Computed values

Calculations on Be2TeSe (space group Cmmm) with r2SCAN+D3(BJ) yield a volume of 20.4 Å^3/atom.
Calculations on calcium iron niobium oxide (Ca3FeNb2O9) (space group P-3m1) with r2SCAN yield a volume of 12.4 Å^3/atom.
Calculations on Al2Ga2N3P (space group Cm) with SCAN+rVV10 yield a volume of 12.8 Å^3/atom.
Calculations on FrAt (space group Pm-3m) with HSE06 yield a volume of 55.5 Å^3/atom.